Computed values

Within HSE06 ΔSCF on r2SCAN+rVV10 geometries, a Cl atom (bonded to Mo, and to Si of the surface) of intact adsorbed MoO2Cl2 on bare (100)-oriented silicon surface with asymmetric dimers in a primitive (2×2) pattern (coverage = 0.85/nm2) (remark: not checked against measurements; at best metastable, as a reacted form is lower) is found to have a chemical shift ΔE_b of the chlorine 2p3/2 binding energy relative to chlorine bonded to molybdenum in MoO₂Cl₂ vapour of -1.74 eV. Within PBEsol, an isolated Co atom on a WSe₂ monolayer under 3% in-plane biaxial tensile strain (remark: the same calculation in r2SCAN+rVV10 missed its lab check on barriers; the adatom is metastable, as it's lower once it enters or rearranges the surface) is found to have an adatom migration barrier for hopping in the most favourable direction of 0.946 eV. Mercury replacing indium in InP (charge -1, atom: In with 4 P at 2.53 to 2.57 Å, 4.2 Å from the defect) was studied in HSE06 ΔSCF on r2SCAN geometries (remark: such values missed their lab check, which had only other elements; one k-point can split like atoms by about 0.3 eV), where its In 3d core-level shift relative to the perfect crystal equals -0.31 eV. Within PBE0-D3(BJ)/SMD//B3LYP-D4, the Ge(OH)F₂-OSiH₃ + HF₂⁻ reaction (aqueous, Ge-O cleavage, SiGe oxide cluster model) (3 additional explicit water molecules, 1 M etchant, associative mechanism) (remark: this method missed its lab check) is found to have a Gibbs energy of activation at 25 °C taken as the largest increase from the reactants or any preceding minimum on or off the reaction path of 41.5 kJ/mol and a common logarithm of the transition-state theory (TST) rate per bond per second in 1 molar etchant at 25 °C of 5.5. Within ωB97M-V/SMD//B3LYP-D4, the combined attack of H₃PO₄(aq) and H₃O⁺(aq) that cleaves the Si–N bond in silicon nitride modeled as the cluster Si(NH₂)(OH)₂-NH₂ (reactants plus 3 explicit H2O, preformed etchant complex conc. 1 M, associative mechanism) (remark: this method missed its lab check) is found to have a relative Gibbs energy of the pre-reactive complex (25 °C, separated reactants as zero) of -12.9 kJ/mol, a relative Gibbs energy of TS1 (Si-O formation, 25 °C, separated reactants taken as zero) of -12.1 kJ/mol, a Gibbs energy of the addition intermediate at 25 °C measured from the isolated reactants of -85.1 kJ/mol, a G(TS2) − G(separated reactants) for Si–N bond breaking with H transfer at 25 °C of -51.1 kJ/mol and a relative Gibbs energy of the post-reaction complex (25 °C, separated reactants as zero) of -129.4 kJ/mol. Within r2SCAN+rVV10//rev-vdW-DF2, the reaction AlH* → Al* + H* on Al/Cu-terminated η2-CuAl(001) (axes b < c < a) (remark: this method puts whole depositions too far uphill) is found to have a ΔE_r (each adsorbed species calculated separately) of 0.30 eV. Within optB88-vdW//rev-vdW-DF2, the reaction Ti(N(CH3)2)2Cl2* + H* → Ti(N(CH3)2)2Cl* + HCl* on Si-terminated C54-TiSi2(111) precovered with 13.9 H per nm² (1.36 nm² cell) (remark: the same calculation in rev-vdW-DF2 missed its lab check on clean surfaces' barriers; the barrier may be too high, as the path starts above the reactants' lowest state; the surface itself rearranges; the layer rearranges into a higher form than its reference, and a lower one may exist; may include a further rebuilding of the surface; it binds differently on the clean surface) is found to have a difference in gas-referenced transition-state energy between the covered and clean surfaces (covered − clean) of 1.48 eV. P21/c Hf₀.₅Zr₀.₅O₂ with 12.5% of the cations replaced by Tb, charge-balanced by O vacancies at 3.12% site concentration (zero pressure, one Hf₁₄Zr₁₄Tb₄O₆₂ SQS) was studied in r²SCAN (remark: not checked against measurements), where its energy difference from the polar Pca2_1 phase, E − E(Pca2_1) equals -27.4 meV per formula unit. Within r²SCAN, arsenic replacing oxygen in ZnO (total magnetization (μB): 1 for q = +4, 0 for q = +3) (remark: it has rearranged away from the named sites; one charge is never the lowest (negative U); the same atoms are lower as another defect; an unsure charge correction; one charge would lose its carrier to a band; such barriers missed their lab check, and real ones can be far lower) is found to have a height of the crossing point above the initial-state minimum in the configuration coordinate diagram, hole capture at q = +3 of 0.42 eV. Within PBE0-D3(BJ) on r2SCAN+rVV10 geometries, the reaction Si-O + CH3OH → Si-OCH3 + H-O of one molecule with one Si-O bond in a-La₂Si₂O₇ (at one 1.63 Å bond picked for a low transition state and for a low product, with the attacked Si bonded to 4 O, and the leaving O to 1 Si and 2 La at angles of 100° and 130° to the bond) (remark: a learned potential made the glass; the highest of 2 saddles) is found to have a calculated supercell bandgap at the Γ point in the transition state of 6.83 eV. Mo interstitial in hydrogenated amorphous silicon carbonitride (a-SiCN:H, 21 at.% H) (q = +2 e, Fermi level in mid-gap, arithmetic mean over the global-minimum sites of the cells) was studied in HSE06 on r2SCAN geometries (remark: not checked against measurements; the glass is a bond-switching model; the guest binds to a flaw of the glass in some cells; the glass settled further in some cells), where its formation energy with μ_Mo set to the energy of an isolated Mo atom equals -2.23 eV. Within r2SCAN-D4//ωB97X-D3(BJ), the gas-phase protolysis Ru(Me-amd)2(CO)2 + N2H4 → Ru(Me-amd)(NH2NH)(CO)2 + HMe-amd (HMe-amd: N,N'-dimethylacetamidine, Me-amd: N,N'-dimethylacetamidinate) (remark: the same calculation in ωB97M-V missed its lab check on transition metals' reaction enthalpies) is found to have an enthalpy change of the reaction at 298 K of 42.9 kJ/mol. the reaction Pt(CH3)2(CO)2* + H* → Pt(CH3)(CO)2* + CH4* on Pt(111) was studied in optB88-vdW//rev-vdW-DF2 (remark: the same calculation in rev-vdW-DF2 missed its lab check), where its barrier height from the separately adsorbed reactants equals 0.85 eV. Within r²SCAN, bismuth replacing nitrogen in TaTiN₂ (I4₁/amd, #141) (chemically ordered alloy) is found to have a Bi Bader charge of -0.88 e, an atomic magnetic moment of bismuth of 0 μ_B, an Ω_rel of 26.8 Å3, a nearest Bi–Ti separation of 2.45 Å, a nearest Bi–Ta separation of 2.54 Å and a nearest Bi–N separation of 2.96 Å. Oxygen on the arsenic sublattice at the As core of an undissociated 60° perfect dislocation in GaAs (F4̄3m, #216) (Burgers vector 1/2⟨110⟩, line along ⟨110⟩, glide plane (111), core structure: glide set, with a 5/7 ring and a single period, one defect per 16.0 Å of line) was studied in dielectric-dependent r2SCAN hybrid on r2SCAN geometries (remark: the same calculation in r2SCAN missed its lab check in Si; the core shifts or is rebuilt, so it depends on the defects' spacing; includes the potential of a charged line, which depends on the cell), where its dislocation binding energy of the defect with charge +1, positive if attractive equals 1.90 eV. the transition state of the gas-phase protolysis RhF6 + CH3C(O)OH → Rh(CH3C(O)O)F5 + HF (quartet path) was studied in ωB97X-D3(BJ), where its length of the forming H–F bond equals 0.94 Å and its H–F Mayer bond order (forming bond) equals 0.91. Within r2SCAN+rVV10, Mn in place of Ti paired with a vacancy of O at the head-to-tail 90° domain wall on (101) in tetragonal PbTiO3 (defect in charge state 0 at (0.5, 0.5, 0.5) and (0.5, 0.5, 1) of the paraelectric reference cell, areal density one per 89 Å² of wall) is found to have a distance from Mn to its nearest bonded neighbour at the lowest-energy domain-wall site of 2.03 Å, a Bader charge of Mn at its most stable site at the domain wall of 1.50 e, a magnetic moment of Mn (at its best place at the wall) of 4.36 μB, a minimum Mn bond length in the lower-energy domain of 2.03 Å, a Bader charge on Mn in the energetically favoured domain of 1.50 e and a magnetic moment of Mn (in its preferred domain) of 4.37 μB. Within DD-r2SCAN, vanadium replacing titanium in rutile TiO₂ (total magnetization (μB): 1 for q = 0, 2 for q = -1) (remark: depends on the cell's size) is found to have a configuration-coordinate difference ΔQ between the q = 0 and q = -1 equilibrium geometries of 3.34 amu^½ Å and a maximum ionic displacement between the 0 and -1 charge states of 0.19 Å. An O atom (bonded to 2 In and 2 Zn; 2.89 Å from the defect) at an O vacancy holding one H (charge +1; as H on metal; the missing O was bonded to 3 In; nearest metals In at 2.0 Å, In at 2.3 Å, In at 2.3 Å, Zn at 3.0 Å and In at 3.4 Å) in amorphous ternary oxide containing indium and zinc in a mole ratio of 5 to 1 was studied in r²SCAN (remark: not checked against measurements; a learned potential made the glass; without the cell's charged background, about 0.2 eV higher per unit of positive charge; with the core hole its sign may differ), where its initial-state O 1s core-level binding energy shift relative to the O average in the defect-free film equals -0.06 eV and its initial-state chemical shift of the O 1s XPS binding energy from the same atom's defect-free value equals 0.12 eV. Within PBEsol ΔSCF on r2SCAN+rVV10 geometries, a surface Cl atom (bonded to Al, and to Hf of the adsorbate; accepting an H bond from O; 0.2 Å below the adsorbate-free surface's top heavy atom) beside the adsorbed product of the step O-H* + Hf(NEtMe)4 → O-Hf(NEtMe)3* + HNEtMe on chlorinated α-phase Al₂O₃(0001) bearing 5.1 terminal chlorine (Cl) and 5.1 bridging OH groups per nm² (coverage = 0.73/nm2) (remark: its lab check passed, but had no case like this; the product may have lower forms) is found to have a Cl 2p3/2 core-level binding energy (CLBE, from the surface's pre-adsorption vacuum level, aligned to one measured peak) of 205.48 eV. Within r2SCAN with HSE06 band edges, silver replacing indium in AlInP₂ (P4̄m2, #115) (best-case growth conditions for incorporation, μ_Ag = 0 eV and μ_In = -0.68 eV with the elemental standard states as zero) (remark: not checked against measurements) is found to have a formation energy at the VBM for charge state 0 of 2.05 eV and a formation energy at the VBM for charge state -2 of 3.82 eV. Within r2SCAN+rVV10, a surface Ir atom (bonded to 9 Ir, and to O of the adsorbate; 1.2 Å below the adsorbate-free surface's top heavy atom; one of 3 alike) beside intact adsorbed Ti(OMe)4 on (2×2)-O_fcc/Ir(111) at θ_O = 0.25 (coverage = 0.98/nm2) (remark: a bond of the surface opens) is found to have a smallest bonded Ir–Ir distance of 2.68 Å, a maximum Ir–Ir bond length of 2.75 Å and a distance from surface Ir to the bonded O atom of the adsorbate of 2.14 Å. A Ga atom (neighbours O at 1.86, 1.88, 1.95 and 2.17 Å; H at 1.67 Å; nearest metal Ga at 2.94 Å; 1.67 Å from the defect) at an O vacancy holding one H (charge -1; as H on metal; the missing O was bonded to 3 Ga; nearest metals Ga at 1.9 Å, Ga at 2.0 Å, Ga at 2.2 Å, Ga at 3.0 Å and Ga at 3.2 Å) in amorphous Ga₂O₃ was studied in LAK ΔSCF on r2SCAN geometries (remark: not checked against measurements; a learned potential made the glass; metals trap two of the electrons; without the cell's charged background, about 0.2 eV higher per unit of positive charge), where its gallium 2p core-level binding energy minus its mean value in the film without defects equals -0.33 eV. Within PBEsol, Ti_3 supported on bare W₂N(001) with the tetragonal β-Mo₂N structure (most stable configuration found, no reaction with the surface) (remark: the same calculation in r2SCAN+rVV10 missed its lab check; the intact adatom is only metastable; rests on an intact structure that is metastable against reacting with the surface; the surface is metastable, as it has a lower form) is found to have an E_b = [n E_adatom/slab − E_cluster/slab − (n − 1) E_slab]/n of 0.28 eV and an adatom detachment energy (one atom, final state an isolated adatom) of 0.50 eV.